1. InGa₄P₃As₂ in I-4m2: B1WC calculated energy gap 1.64 eV
2. Cu2In2SnSb in P-4m2: MACE-MPA-0 (machine-learned potential) (remark: without LO-TO splitting) top zone-centre optical mode 119 cm^-1
3. ZrCoCuZn in F-43m: MACE-MPA-0 (machine-learned potential) volume 14.5 Å³/atom
4. HfAu in P4/nmm: MS-B86bl enthalpy of formation -0.63 eV per atom
5. RbKAuAs in Ama2: HSE06 calculated Eg (direct) 1.671 eV
6. Zr₂NbMoN₄ in Pmm2: r2SCAN+rVV10 enthalpy of formation -1.42 eV per atom
7. Hf₂GeN in P6₃/mmc, +2.4% (0001) biaxial strain: LAK volume 15.9 Å³/atom
8. TaS₂ (tantalum disulfide) in R-3m, sheared by +6.75% between the [11-20] and [1-100] axes: r2SCAN+D3(BJ) mean nearest-neighbor separation 2.449 Å, d_min(Ta–first shell) 2.449 Å, largest Ta–ligand distance in the first coordination shell 2.480 Å
9. FrScSe₂ in R-3m, lattice fixed to that of FrLuSe₂: PBEsol static relative permittivity 19.2
10. BaPb₃O₄ in I4mm, uniaxial strain ∥ [100]: -0.75%: SevenNet-0 (machine-learned potential) strain energy 0.308 meV/atom, uniaxial stress σ (positive in tension) -0.617 GPa
11. SnSiGe₂ in R3m, at 0.5 gigapascals: r2SCAN volumetric strain -0.747 %
12. ζ′-Au₅Sn: mBEEF DOS near EF (about ±0.2 eV) 0.269 states/eV per atom
13. ScAs₃Se₂Te₄ in R3m: HSE06 calculated Eg (direct) 0.850 eV
14. GaScAl₂N₄ in Cm: MACE-MPA-0 (machine-learned potential) volume 9.6 Å³/atom
15. Hf₃VN in Pm-3m: rSCAN enthalpy of formation -0.73 eV per atom
16. HfNF in R-3m: r2SCAN lowest ω_opt(Γ) (< 0 if imaginary) 117.0 cm^-1